DFT results

According to r2SCAN+rVV10, the band of the bend of CH bonded to two C and Ru (mixed with the C-C stretch of CH bonded to two C and Ru; the 3rd highest in wavenumber of 6 such; 2 modes per cell) at the reacting site after the step O-H* + RuCpEt(CO)2 → O-Ru(C5H5)(CO)2* + C2H6 on SiO<sub>2</sub>(101) (α-cristobalite, 4.9 single silanols/nm²) (computational cell 1.6 nm² in area) (remark: not checked against measurements; the product may have lower forms) has an IR intensity per cell from the dynamic dipole normal to the surface of 5.1 km/mol.